Computed values

| Crystal | Functional | Remark | W_sep [J m⁻²] | Work of adhesion (capped at twice the metal surface energy) [J m⁻²] | θc [degrees] |
|---|---|---|---|---|---|
| Pt(111) on ZrO2(111) (baddeleyite structure) | r²SCAN+rVV10 | this method failed a lab check: a work of adhesion's change between two substrates | 1.22 | 1.22 | 115 |